Task: estimate the PBEsol+DMFT result for a 2D sheet of MnCoS₂ (#115) (3 ML).
Answer: highest long-lived on-site d-electron moment in the paramagnetic (PM) phase 0.789 Bohr magnetons, largest unscreened (instantaneous) d-shell local moment 2.169 Bohr magnetons and quasiparticle mass enhancement 1/Z 1.748

Q: What does PBEsol give for a Cu substitutional on Ni in Zr₃Ni (#63) (1/6 substitution)?
A: The energy of substitution is 0.8 eV.

Q: What does rVV10 give for ordered Hf₀.₇₅Ti₀.₂₅Se₂ (#164)?
A: The density of electronic states g(E) within roughly 0.4 eV on either side of the Fermi level is 0.207 states/eV per atom.

Q: What does BLYP give for a (100)-oriented slab of Fe₂Pd₃Ni (t_film ≈ 12 Å, surface ∥ parent {112}_tet, Ru replacing the outermost Fe)?
A: The magnetic moment is 1.2 μB/atom.